First-principles data

crystal & system & theory & remark & stable charge across the gap of Si [e] \\
\hline
near-interface N–H complex (N on the Si site) in Si4O5N2/Si(001) & 3.9 Å on the silicon side of interface no. 1 & HSE06 & one site in one model; shallow levels aren't counted & 0.00 \\
H interstitial near the Si(001) interface with HfSiO4 & 4.1 Å into the amorphous HfSiO4 from interface 2, the lower (001) face of Si against HfSiO4, bonded to 1 O at charge +1, bonded to 1 Hf + 1 Si at charge -1 & HSE06 & one site in one model; shallow levels aren't counted; includes a wider rearrangement of the stack & 1 \\
interstitial H near the interface of Si3N4 on Si(111) & 0.9 Å into the amorphous Si3N4 from interface 1, bonded to 1 N at charge +1, bonded to 1 N at charge -1 & HSE06 & one site in one model; shallow levels aren't counted & 1 \\
interstitial O near the interface of HfO2 on Si(001) & 6.5 Å into the amorphous HfO2 from interface 1, the upper (001) face of Si against HfO2, bonded to 3 Hf + 1 O at charge 0, bonded to 3 Hf at charge -2 & HISS & one site in one model; shallow levels aren't counted; includes a wider rearrangement of the stack; its depth differs with its charge & -2 \\
missing O atom near the interface of a SiO2 film on Si(110) & at a depth of 2.6 Å in amorphous SiO2 from interface 2, 2-fold coordinated by Si & TASK & one site in one model; shallow levels aren't counted & 0.00 \\
V_O near an interface of Hf0.5Zr0.5O2/SiO2/Si(001) & interface 2 (first one between SiO2 and Hf0.5Zr0.5O2), 0.9 Å into a-SiO2, site with bonds to 1 Si and 1 Zr & HISS & one site in one model; shallow levels aren't counted; includes a wider rearrangement of the stack & 2 \\
B-for-Si substitution at the (Si2O)≡Si• dangling-bond site near Al2O3 on Si(001) & at a depth of 0.6 Å in Si, measured from interface 1 between its upper (001) face and Al2O3 & r2SCAN & one site in one model; shallow levels aren't counted & 0.00 \\
N dangling bond, backed by two Si, with its N atom replaced by O, near the Si(001)/Si2N2O interface & in the amorphous Si2N2O, 0.4 Å away from interface 1 & HSE06 & one site in one model; shallow levels aren't counted & 0.00 \\